DFT results

hexagonal diamond (C), (10-11) surface plane, H-terminated 8.7 Å slab
functional: optB88-vdW
remark: doubtful: it includes the strain energy of another functional's geometry
surface energy relative to the bulk and H2 molecules: -0.651 J/m²

GeSi2 (001) in C2/m, no. 12, H-terminated 13.5 Å slab
functional: LDA
remark: doubtful: it includes the strain energy of another functional's geometry
surface energy relative to the bulk and H2 molecules: 0.103 J/m²